Computed values

formula; system; method; remark; gallium-71 quadrupolar coupling C_Q [MHz]
amorphous InGaZnO4; "Ga atom (bonded to 6 O; to 5 O without the defect; 3.49 Å from the defect) at an O vacancy holding one H (charge -1; as H on metal; the missing O was bonded to 3 In and 1 Zn; nearest metals Zn at 1.5 Å, Zn at 1.7 Å, Zn at 1.8 Å, Zn at 2.4 Å and Zn at 3.2 Å)"; LAK on r²SCAN geometries; "such values missed their lab check; a learned potential made the glass; metals trap two of the electrons, and in HSE06 such forms are almost never as stable as charge +1; includes a lasting rearrangement of the glass"; 14.7